## Si substituting for Ti at the metastable form of the coincidence interface of C54 TiSi2(001) with N-terminated TiN(111), substituting for Ti 1.1 Å from the interface plane, one antisite atom per 1.38 nm², matched at 7:19 surface cells, rotated by 4.2°, TiN strained by -3.1% and -3.6%, with a the shortest axis and c the longest
r2SCAN results
remark: not checked against measurements; an idealized interface, with no sites tried inside the TiN; the clean interface may be only metastable
segregation energy from a substitutional site in bulk TiSi2 (negative if bound): -2.24 eV

## S substituting for Ti at the coincidence interface of C54 TiSi2(001) with Ta-terminated WC-type TaN(0001), one solute per 1.38 nm² of interface, 7:19 surface-cell match, rotation angle 4.2°, TaN under -1.2% and -1.8% in-plane strain, a shortest, c longest
PBEsol results
remark: not checked against measurements; an idealized interface, with no sites tried inside the TaN; the solute relaxes over 1 Å off that site
segregation energy from a substitutional site in bulk TiSi2 (negative if bound) (most stable site): -2.76 eV

## substitutional Si on the Ti site at the coherent C54 TiSi2(001)/O-terminated α-quartz SiO2(0001) interface, one antisite per 0.59 nm² of interface, 1:1 surface-cell match, rotation angle 0.1°, SiO2 under -2.9% and -3.4% in-plane strain, a shortest, c longest
PBEsol results
remark: not checked against measurements; an idealized interface, with no sites tried inside the SiO2; the antisite atom relaxes over 1 Å off that site
segregation energy from a substitutional site in bulk TiSi2 (negative if bound) (most stable site): -2.99 eV

## Ti substituting for Si at the coincidence interface of C54 TiSi2(001) with bcc Ta(110), substituting on the most compressed Si site, one antisite atom per 1.18 nm², matched at 6:15 surface cells, rotated by 10.7°, Ta strained by 1.6% and 0.2%, with a the shortest axis and c the longest
r2SCAN results
remark: not checked against measurements; an idealized interface, with no sites tried inside the Ta
segregation energy from a substitutional site in bulk TiSi2 (negative if bound): -0.72 eV

## substitutional Cl on Ti sites at the (011) twin boundary of C54-TiSi2, areal solute density 1/1.13 nm⁻², indices referred to a cell with a < b < c
PBEsol results
remark: not checked against measurements; the solute relaxes over 1 Å off that site
segregation energy from a substitutional site in bulk TiSi2 (negative if bound) (most stable site): -1.24 eV

## Si substituting for Ti at the coincidence interface of C54 TiSi2(001) with two sheets of graphene, substituting for Ti 1.6 Å from the interface plane, one antisite atom per 0.59 nm², matched at 1:4 surface cells, rotated by 0.1°, graphene strained by -2.8% and -3.4%, with a the shortest axis and c the longest
r²SCAN+rVV10 results
remark: not checked against measurements; an idealized interface, with no sites tried inside the graphene
segregation energy from a substitutional site in bulk TiSi2 (negative if bound): -2.25 eV

## Si substituting for Ti at the metastable form of the coincidence interface of C54 TiSi2(001) with N-terminated wurtzite AlN(000-1), one antisite per 0.79 nm² of interface, 4:9 surface-cell match, rotation angle 0.1°, AlN under 2.5% and 1.9% in-plane strain, a shortest, c longest
RPBE results
remark: not checked against measurements; an idealized interface, with no sites tried inside the AlN; the clean interface may be only metastable; the antisite atom relaxes over 1 Å off that site
segregation energy from a substitutional site in bulk TiSi2 (negative if bound) (most stable site): -3.16 eV

## Mn substituting for Si at the coincidence interface of C54 TiSi2(001) with Si-terminated 3C-SiC(111), one solute per 0.59 nm² of interface, 3:7 surface-cell match, rotation angle 10.7°, SiC under 1.6% and 1% in-plane strain, a shortest, c longest
RPBE results
remark: not checked against measurements; an idealized interface, with no sites tried inside the SiC
segregation energy from a substitutional site in bulk TiSi2 (negative if bound) (most stable site): -2.36 eV

## As substituting for Si at the coincidence interface of C54 TiSi2(001) with Ru(0001), solute coverage of one atom per 0.79 nm², 1 surface cells matched to 3, twisted by 29.9°, Ru under 2% and 1.4% strain, shortest axis taken as a and longest as c
RPBE results
remark: not checked against measurements; an idealized interface, with no sites tried inside the Ru
segregation energy from a substitutional site in bulk TiSi2 (negative if bound) (most stable site): -0.07 eV